Rb2HgTe2 (Ibam, No. 72) | r²SCAN+rVV10 | exothermicity of the O2 uptake reaction: 3.90 eV per molecule | O2 uptake by weight in the first reaction step: 5.1 %